Simulation summary

## SmCu4Ag (F-43m, no. 216), neutral missing copper atom (V(Cu)), Cu-rich
r²SCAN results
defect formation energy: 1.0 eV

## two-layer pseudowollastonite (CaSiO3), neutral missing oxygen atom (V(O)), O-rich
r²SCAN results
defect formation energy: 5.6 eV

## TiV2N (I4/mmm, no. 139), neutral missing nitrogen atom (Va(N)), N-rich
r²SCAN results
defect formation energy: 4.4 eV

## Na2SbBr5 (C2), neutral Br vacancy, Br-rich
r²SCAN+rVV10 results
defect formation energy: 1.9 eV

## Cd3ZnS4 (P-43m, no. 215), neutral missing zinc atom (V(Zn)), Zn-rich
r²SCAN+rVV10 results
defect formation energy: 4.7 eV

## RbDyCdSe3 (Cmcm), neutral Se vacancy, Se-rich
r²SCAN+rVV10 results
defect formation energy: 2.8 eV

## o-HfO2 (Pca2_1, no. 29), neutral missing hafnium atom (V(Hf)), Hf-rich
r²SCAN results
defect formation energy: 15.8 eV

## LaRhSn (P-62m, no. 189), neutral missing lanthanum atom (V(La)), La-rich
r²SCAN results
defect formation energy: 3.9 eV

## Tl2CdGeTe4 (I-42m, no. 121), neutral missing tellurium atom (V(Te)), Te-rich
r²SCAN+rVV10 results
defect formation energy: 1.4 eV

## BiTeS (C2/m, no. 12), neutral missing sulfur atom (V(S)), S-rich
r²SCAN+rVV10 results
defect formation energy: 1.6 eV

## W5N6 (P6_3/mcm, no. 193), neutral missing tungsten atom (V(W)), W-rich
r²SCAN results
defect formation energy: 0.7 eV

## Bi8Se7 (P-3m1, no. 164), neutral missing selenium atom (V(Se)), Se-rich
r²SCAN+rVV10 results
defect formation energy: 2.0 eV

## ScTi3N4 (R-3m), neutral N vacancy, N-rich
r²SCAN results
defect formation energy: 3.1 eV

## half-Heusler MnPtSn (F-43m, no. 216), neutral missing manganese atom (V(Mn)), Mn-rich
r²SCAN results
defect formation energy: 1.8 eV

## TaV2C2 (R-3m, no. 166), neutral missing carbon atom (Va(C)), C-rich
r²SCAN results
defect formation energy: 1.5 eV

## CoIr2 (Immm, no. 71), neutral missing iridium atom (V(Ir)), Ir-rich
r²SCAN results
defect formation energy: 1.9 eV

## V2SiO5 (Fddd), neutral V vacancy, V-rich
r²SCAN+U results
defect formation energy: 5.0 eV

## Ba4Mo3O10 (I4/mmm, no. 139), neutral missing molybdenum atom (V(Mo)), Mo-rich
r²SCAN results
defect formation energy: 1.5 eV

## double perovskite Mn2FeReO6, neutral missing oxygen atom (V(O)), O-rich
r²SCAN results
defect formation energy: 4.0 eV

## CaThN2 (R-3m, no. 166), neutral missing nitrogen atom (V(N)), N-rich
r²SCAN results
defect formation energy: 3.8 eV

## Ga7AlN8 (P3m1, no. 156), neutral missing aluminum atom (V(Al)), Al-rich
r²SCAN+rVV10 results
defect formation energy: 9.6 eV

## chalcopyrite CuAlSe2 (I-42d), neutral Se vacancy, Se-rich
r²SCAN results
defect formation energy: 3.5 eV

## Ho5Tl4 (P6_3/mcm, no. 193), neutral missing thallium atom (V(Tl)), Tl-rich
PBEsol results
defect formation energy: 1.0 eV

## Li2CdSnS4 (Pmn2_1, no. 31), neutral missing sulfur atom (V(S)), S-rich
r²SCAN+rVV10 results
defect formation energy: 2.1 eV